{"formula": "zircon-type ZrSiO4", "case": "zirconium–oxygen divacancy (VZr–VO), net charge -2 e", "xc": "r²SCAN", "remark": "such values missed their lab check", "initial-state shift in O 1s core-electron binding energy (ΔCEBE) from its perfect-crystal value, for a single atom 2.3 Å from the defect center [eV]": -1.09, "O 1s ΔBE (initial state, defective minus perfect crystal, 2-atom average at 2.5 Å from the defect center) [eV]": -1.83, "O 1s ΔBE (initial state, defective minus perfect crystal, 2-atom average at 2.6 Å from the defect center) [eV]": -1.60, "initial-state shift in Si 2p core-electron binding energy (ΔCEBE) from its perfect-crystal value, for a single atom 3.0 Å from the defect center [eV]": -1.05, "initial-state shift in O 1s core-electron binding energy (ΔCEBE) from its perfect-crystal value, for a single atom 3.2 Å from the defect center [eV]": -1.83, "O 1s ΔBE (initial state, defective minus perfect crystal, 2-atom average at 3.3 Å from the defect center) [eV]": -0.33}